DFT results

| crystal | symmetry | method | result |
|---|---|---|---|
| Sc4ZrP5 | Immm | r2SCAN | Sc 3d orbital occupancy per atom 1.8; Zr 4d orbital occupancy per atom 2.9; P 3p orbital occupancy per atom 4.0; occupied P 3p band center relative to the Fermi level -3.16 eV |
| LiIn2NpCl6 | C2/m | r2SCAN+U | Cl 3p orbital occupancy per atom 5.5; Cl 3p-band center vs. VBM (occupied states) -3.26 eV |